| Compound | Symmetry | System | Theory | Remark | Result |
|---|---|---|---|---|---|
| Sc4SnC2Se | P-6m2 | neutral Sc vacancy (site 2 of 2), supercell size: 32 atoms, reference: pure elements | LDA | doubtful: it includes the strain energy of another functional's geometry | ΔE_f 5.98 eV |
| ScPtIn2(100) | I4/mmm | 9.0-Å-thick slab | SevenNet-0 (machine-learned potential) | - | surface formation energy 0.78 J m-2 |